r2SCAN+rVV10//rev-vdW-DF2 run on the reaction Rh(Me-amd)(CO)* → Rh(Me-amd)* + CO* on Rh(111), Me-amd: N,N'-dimethylacetamidinate (remark: the same calculation in rev-vdW-DF2 missed its lab check; an earlier saddle may be higher; the slab's lower magnetic state isn't used; the top lies below the separated reactants or products) finished: activation energy from the adsorbed reactant = 0.41 eV
r2SCAN+rVV10//rev-vdW-DF2 run on the reaction N2H4* → 2 NH2* on Mo(110) precovered with 7.1 F per nm², 1.12 nm² cell (remark: the same calculation in rev-vdW-DF2 missed its lab check on clean surfaces' barriers; the layer rearranges into a higher form than its reference, and a lower one may exist) finished: activation energy from the adsorbed reactant = 0.59 eV, ETS − E(separately adsorbed products) = 2.88 eV, coverage-induced shift of the transition-state energy from its clean-surface value, both relative to the gas phase = 0.01 eV